Simulation summary

At the r²SCAN+rVV10 level, orthorhombic InSbS$_3$ (Pnma, No. 62) shows a total magnetic moment per atom of 0.0 μ_B/atom.